DFT results

Task: estimate the DFT-PBEsol result for a B-on-C substitution (BC) (site 3 of 5) in Nb₂Si₃C₅ in No. 156 (1 in 20).
Answer: substitution energy E_sub 0.92 eV

Q: What does DFT-PBEsol give for Rh substituting for Lu in Lu2Si2O7 in C2/m (1 in 6)?
A: The substitution energy E_sub is 8.74 eV.

Task: estimate the TM result for a Pt-on-Mo substitution (PtMo) in MAX-phase Mo₂GaC (1 in 16) (remark: doubtful: it includes the strain energy of another functional's geometry).
Answer: substitution energy E_sub 1.03 eV

Q: What does DFT-PBEsol give for a Fe-on-Ru substitution (FeRu) (4-fold site) in MgRu₆As₄ in No. 187 (1 in 18)?
A: The substitution energy E_sub is 0.18 eV.